HSE06 run on O₄ScV (space group No. 13) finished: formation energy from the elements = -2.9 eV/atom
PET-MAD-S 1.6 (machine-learned potential) run on ordered CdS₀.₂Se₀.₄Te₀.₄ (space group No. 8) finished: formation energy from the elements = -0.7 eV/atom
PBEsol run on Co₂MgZr (space group No. 225) finished: formation energy from the elements = -0.2 eV/atom
PBEsol run on LaRh₂Si₂ (space group No. 139) finished: formation energy from the elements = -1.1 eV/atom
PBEsol run on Cs2SeTeS (space group Cc) finished: formation energy from the elements = -0.8 eV/atom
PBEsol run on ordered ScHf₀.₅Zr₂.₅N₄ (space group No. 139) finished: formation energy from the elements = -2.0 eV/atom
r²SCAN run on AlCo₂Cu₂ (space group No. 139) (remark: doubtful: it relaxed to a cell whose proportions differ from the given one's by over 8%) finished: formation energy from the elements = -0.1 eV/atom
PET-OMat-S (machine-learned potential) run on Fe₄MoTa (space group No. 164) finished: formation energy from the elements = -0.1 eV/atom